## gas-phase oxygen atom transfer reaction WO2Cl2 + CO → WOCl2 + CO2
transition-state theory with Eckart tunneling on PBE0-D3(BJ)//ωB97X-D3(BJ) results
remark: the same calculation in ωB97M-V missed its lab check on rates; needs a change of spin, so may be far slower; strong spin-orbit coupling is left out
singlet-channel log₁₀[k∞(100 °C)/(cm³ molecule⁻¹ s⁻¹)]: -25.5
singlet-channel log₁₀[k∞(200 °C)/(cm³ molecule⁻¹ s⁻¹)]: -23.0
singlet-channel log₁₀[k∞(300 °C)/(cm³ molecule⁻¹ s⁻¹)]: -21.3
singlet-channel log₁₀[k∞(400 °C)/(cm³ molecule⁻¹ s⁻¹)]: -20.1

## a-InGaZnO (In:Ga:Zn = 2:1:2), O atom (bonded to 1 In, 1 Ga and 2 Zn; 3.92 Å from the defect) at interstitial H (charge -1; as a hydroxyl; nearest metals Zn at 2.6 Å, In at 2.7 Å, In at 2.7 Å, Zn at 2.9 Å and In at 2.9 Å)
LAK on r2SCAN geometries results
remark: such values missed their lab check; a learned potential made the glass; it may ionize in a larger cell; metals trap two of the electrons, and in HSE06 such forms are almost never as stable as charge +1
nuclear quadrupole coupling constant C_Q of ¹⁷O: -2.15 MHz

## reaction MoH* + H* → Mo* + H2* on Si-terminated tetragonal MoSi2(112)
harmonic transition-state theory on optB88-vdW//rev-vdW-DF2 results
remark: the same calculation in rev-vdW-DF2 missed its lab check on barriers; probably too high; only an estimate, as no saddle converged
200 °C forward rate constant per site at unit coverages, log10(k/s⁻¹): 6.2
300 °C forward rate constant per site at unit coverages, log10(k/s⁻¹): 7.9
400 °C forward rate constant per site at unit coverages, log10(k/s⁻¹): 9.2
log₁₀(k_−1/s⁻¹), reverse step, per site with θ = 1 for each reacting adsorbate, T = 300 °C: 12.0

## cubic Y2O3 (No. 206), Mn on the Y site, on the 8a site with 6 O neighbours at a mean 2.28 Å
DFT-HSE06 results
remark: this charge state isn't settled
Mn–O nearest-neighbour bond length for charge +4: 1.81 Å
displacement of Mn from the lattice site in charge state +4: 0.41 Å
Mn–O nearest-neighbour bond length for charge +2: 1.89 Å
displacement of Mn from the lattice site in charge state +2: 0.16 Å
Mn–O nearest-neighbour bond length for charge +1: 1.99 Å
displacement of Mn from the lattice site in charge state +1: 0.00 Å

## InGaZnO4 (R3m) with Si on 6.25% of the Ga sites (7.7×10²⁰ cm⁻³), crystal with Ga and Zn in separate layers, periodic array of neutral dopants, at the undoped r2SCAN lattice, no spin-orbit coupling
DFT-r2SCAN results
remark: the same calculation in HSE06 missed its lab check
EF relative to the VB edge: 2.743 eV
increase in the optical absorption threshold energy: 1.003 eV
conduction-electron optical mass m_opt: 0.391 m₀
Drude plasma frequency: 1.64 eV

## amorphous SiO2 with 4.1 OH groups/nm², N atom (in C11H24N3Zr; bonded to 2 C and Zr; N-C 1.44 to 1.45 Å, N-Zr 2.04 Å) of reacted ZrCp(NMe2)3 (turned into C11H24N3Zr (with H from the slab, on O)), adsorption density 0.69 nm⁻²
r2SCAN on r2SCAN+rVV10 geometries results
remark: one small patch, and a learned potential made the glass; the surface is metastable, as it has a lower form; other products may be lower
N Bader charge (ground state): -1.27 e
net Bader charge of the core-ionized nitrogen atom, core-hole charge included: -1.20 e
adsorbate's uptake of Bader electrons in response to core ionisation (overstates the charge transfer): 0.08

## the gas-phase ligand exchange Al(CH3)2Cl + SiH2Cl2 → AlH(CH3)Cl + SiHCl2CH3
CCSD(T)//ωB97X-D3(BJ) results
remark: not checked against measurements
enthalpy of reaction at 298 K: -9.8 kJ/mol

## the asymmetric 14.6° tilt grain boundary about [0001], (5 -9 4 0)/(1 -3 2 0) in hcp Ru
LAK + Landauer transport results
remark: the same calculation in r2SCAN missed its lab check
AR: 0.452 fΩ m²
R̄ (incident from (5 -9 4 0) grain): 39.4 %
R̄ (incident from (1 -3 2 0) grain): 40.5 %
G/A (Landauer): 0.8843 ×10¹⁵ S/m²

## CH4 adsorbed on fluorinated monoclinic HfO2(-111), with 18.3 F per nm², coverage 0.76 per nm², intact
HSE06-D3//r2SCAN+rVV10 results
remark: not checked against measurements; the surface is metastable, as it has a lower form
adsorption energy, defined as E(adsorbate/surface) − E(surface) − E(free adsorbate): -0.20 eV

## reaction H2O + SiH(SiH3)2(OSiH3) → SiH(OH)(SiH3)(OSiH3) + SiH4 in aqueous solution, non-ionized species at 1 mol·L⁻¹ in pure water, solvent not modeled explicitly
ωB97M-V/SMD//B3LYP-D4 results
remark: checked against only a few measurements
ΔG_rxn at 25 °C: -109.8 kJ/mol
reaction electronic energy: -95.8 kJ/mol

## atomic O adsorbed on bare Ge(111), with adatoms and rest atoms (2×2), 0.60/nm² coverage
r2SCAN+rVV10 results
distortion energy of the surface on adsorption: 0.27 eV
interaction energy (E_int) of the distorted fragments, adsorbate and surface: -5.74 eV
Ec^nl contribution to E_ads: -0.06 eV
change in zero-point energy upon adsorption: 0.08 eV
highest adsorbate harmonic frequency: 620 cm⁻¹

## Ge-doped InAs (F-43m, 5.6×10²⁰ cm⁻³, 3.12% of In sites substituted), regular array of uncharged dopant atoms, r2SCAN+rVV10-optimized cell of the undoped host, spin-orbit effects omitted
DFT-r2SCAN results
remark: the same calculation in HSE06 missed its lab check; the sampled k-points may miss some valleys
absorption-edge upshift ΔE (undoped host + jellium, same electron concentration n): 1.417 eV
electron effective mass from the plasma frequency (undoped host in jellium, same n): 0.237 m₀
unscreened plasma energy Ep of the undoped host with an equal conduction-electron density on a uniform positive background: 1.80 eV

## reaction Pt(MeCp)(CH3)2* → Pt(CH3)2* + (MeCp)* on Si-terminated PtSi(011) (axes b < a < c)
harmonic transition-state theory on optB88-vdW//rev-vdW-DF2 results
remark: the same calculation in rev-vdW-DF2 missed its lab check on barriers; a pose with a barely broken bond is lower; the barrier may be far too high, as the path may not begin at the reactant's lowest pose
log₁₀(k_−1/s⁻¹), reverse step, per site with θ = 1 for each reacting adsorbate, T = 300 °C: 1.3

## a-InGaZnO4 at a low density of 5.53 g/cm³, In atom (bonded to 6 O; 3.50 Å from the defect) at an O vacancy (charge 0; the missing O was bonded to 3 In and 1 Ga; nearest metals In at 1.7 Å, Ga at 1.8 Å, In at 2.4 Å, In at 2.6 Å and Zn at 3.3 Å)
HSE06 on r2SCAN geometries results
remark: such values missed their lab check, which had only other elements; a learned potential made the glass; the sign means little, as η is near 1
QCC C_Q for In-115: -216 MHz

## a-InGaZnO (In:Ga:Zn = 2:2:1), O atom (bonded to 2 In and 1 Ga; 3.55 Å from the defect) at interstitial H (charge +1; as a hydroxyl; nearest metals Ga at 2.5 Å, Ga at 2.5 Å, In at 2.6 Å, Ga at 2.7 Å and In at 3.1 Å)
DFT-r2SCAN results
remark: not checked against measurements; a learned potential made the glass; without the cell's charged background, about 0.2 eV higher per unit of positive charge; with the core hole its sign may differ
initial-state contribution to the O 1s binding energy shift from the average over O atoms in the defect-free film: 0.30 eV
O 1s BE shift (initial state only, same atom, defective minus pristine): -0.10 eV

## a free-standing (110) film of 8 cation layers cut from polar orthorhombic (Pca21) ZrO2, polar axis c, with 1 × (3 O replaced by 2 N) on each face per 37 Å² cell
HSE06 on r2SCAN+rVV10 geometries results
remark: not checked against measurements; the k-mesh can miss a band edge
mean IE of the two faces: 5.78 eV
E_vac − E_CBM averaged over both faces: 1.54 eV
computed electronic band gap (counting any surface states): 4.2 eV